## melt-quenched amorphous silicon aluminum oxynitride (Al/(Si+Al) = 0.33, N/(N+O) = 0.37)
r2SCAN with HSE06's shift results
remark: a learned potential made the glass
computed E_g (Tauc): 5.38 eV
n(633 nm): 1.753

## melt-quenched amorphous Sn0.55Ge0.29Zn0.16O1.84
r2SCAN with HSE06's shift results
remark: a learned potential made the glass
computed E_g (Tauc): 2.55 eV
n(633 nm): 1.974

## melt-quenched amorphous Te0.59Ge0.22Se0.19
r2SCAN with HSE06's shift results
remark: a learned potential made the glass; this method failed a lab check: Tauc gap, between like materials
computed E_g (Tauc): 0.846 eV

## melt-quenched amorphous Te0.62Ge0.23In0.15
r2SCAN with HSE06's shift results
remark: a learned potential made the glass; this method failed a lab check: Tauc gap, between like materials
computed E_g (Tauc): 0.654 eV

## melt-quenched amorphous Bi0.67Si0.28Ti0.05O1.67
r2SCAN with HSE06's shift results
remark: a learned potential made the glass
computed E_g (Tauc): 3.73 eV
n(633 nm): 2.144

## amorphous Ga25Sb25In18Te32
r2SCAN with HSE06's shift results
remark: a learned potential made the glass; this method failed a lab check: Tauc gap, between like materials
computed E_g (Tauc): 0.245 eV

## melt-quenched amorphous Al0.65Ta0.21Ti0.14O1.78
r2SCAN with HSE06's shift results
remark: a learned potential made the glass
computed E_g (Tauc): 4.55 eV
n(633 nm): 1.894

## melt-quenched amorphous Ti0.22Zr0.16Ta0.11Te0.51O2.06
r2SCAN with HSE06's shift results
remark: a learned potential made the glass
computed E_g (Tauc): 3.69 eV
n(633 nm): 2.191